TaIr3 (P63/mmc)
functional: LAK
electronic density of states near the Fermi level (within about 0.4 eV): 0.336 states/eV per atom

Zr8Cu2AsP (P4/m), 2/2 superlattice
functional: DFT (LDA)
electronic density of states near the Fermi level (within about 0.4 eV): 0.935 states/eV per atom

Mn2CoNiSi2 (P21/c), 2 + 2 superlattice
functional: DFT-PBEsol
electronic density of states near the Fermi level (within about 0.4 eV): 0.664 states/eV per atom
spin polarisation near the Fermi level: -18.16 %
maximum local spin moment: 2.671 μB

MnCoZn2 (P4/mmm)
functional: DFT-HSE06
electronic density of states near the Fermi level (within about 0.4 eV): 0.237 states/eV per atom
spin polarisation near the Fermi level: -2.45 %
maximum local spin moment: 3.923 μB

HfFeIr2Co2Al2 (P-4m2)
functional: DFT-HSE06
electronic density of states near the Fermi level (within about 0.4 eV): 0.146 states/eV per atom
spin polarisation near the Fermi level: 97.63 %
maximum local spin moment: 3.461 μB

Hf2WAl2Ga (C2/m)
functional: rMS-RPBEl
electronic density of states near the Fermi level (within about 0.4 eV): 0.591 states/eV per atom

V2Ru3Ir3 (R-3m), 1/1 superlattice
functional: AM05
electronic density of states near the Fermi level (within about 0.4 eV): 0.843 states/eV per atom

Cu3Li (Pm-3m)
functional: DFT (LDA)
electronic density of states near the Fermi level (within about 0.4 eV): 0.299 states/eV per atom

CoFeAl4 (P4/mmm)
functional: DFT-PBEsol
electronic density of states near the Fermi level (within about 0.4 eV): 0.407 states/eV per atom
spin polarisation near the Fermi level: -16.48 %
VRH shear modulus G: 89.59 GPa
Young's modulus E in the Hill approximation: 225.0 GPa
elastic constant C11: 208.8 GPa
elastic constant C12: 146.4 GPa

Ru2Ge (Pnma)
functional: DFT-PBEsol
electronic density of states near the Fermi level (within about 0.4 eV): 0.876 states/eV per atom
VRH shear modulus G: 101.3 GPa
Young's modulus E in the Hill approximation: 269.1 GPa
largest normal-mode wavenumber at the simulation cell's Brillouin-zone center: 286.4 cm-1
Poisson's ratio (Hill): 0.329
polycrystalline longitudinal sound velocity: 5.954 km/s

PuIr3B2 (P6/mmm)
functional: DFT (LDA)
electronic density of states near the Fermi level (within about 0.4 eV): 1.099 states/eV per atom
spin polarisation near the Fermi level: 77.74 %
maximum local spin moment: 5.099 μB

SrPt2GeSi (P4/nmm)
functional: vdW-DF-cx
remark: doubtful: the cells may differ in a second way, such as a distortion that only some of them made, so their differences needn't come from the stated change
electronic density of states near the Fermi level (within about 0.4 eV): 0.483 states/eV per atom